DFT results

elpasolite dicesium sodium yttrium hexachloride by an optimally tuned hybrid (PBE-based) → tuned percentage of short-range HF exchange 48.2 %, second central moment of the Wannier function used in the tuning procedure 1.60 Å²
NaCuTe (P4/nmm) by an optimally tuned hybrid (PBE-based) → tuned percentage of short-range HF exchange 33.8 %, second central moment of the Wannier function used in the tuning procedure 3.18 Å²